Computed values

At the rev-vdW-DF2 level, the reaction MoOBr* → MoO* + Br* on Mo/Si-terminated tetragonal MoSi2(110) shows a breaking Mo-Br bond distance at the TS of 4.18 angstrom, an imaginary frequency of the transition state (magnitude, rigid slab) of 49 cm^-1, a total net Bader charge of the adsorbed species in the TS geometry of -0.97 e and a ZPE correction to E<sub>a</sub>,fwd of -0.01 eV.